First-principles data

rhodium iridium germanide (Rh3IrGe4) [No. 6], neutral vacant germanium site (site 3 of 4), cell size N_atoms = 32; HSE12s; density of states within about 0.4 eV of the Fermi energy 0.372 states/eV per atom
intermetallic CoNi3Cu4 [No. 115]; optB88-vdW; density of states within about 0.4 eV of the Fermi energy 1.069 states/eV per atom; spin polarization near the Fermi level -54.94 %; largest on-site spin moment 1.544 μ_B
intermetallic TaNb4Ga3 [No. 15], neutral vacant niobium site, cell size N_atoms = 32; r²SCAN+SOC; density of states within about 0.4 eV of the Fermi energy 0.608 states/eV per atom
intermetallic Mn2Fe5Co [No. 139], ruthenium-for-cobalt substitution, 1 out of 4; optPBE-vdW; density of states within about 0.4 eV of the Fermi energy 1.294 states/eV per atom; spin polarization near the Fermi level 28.62 %; total magnetization of the cell 65.77 μ_B; largest on-site spin moment 2.346 μ_B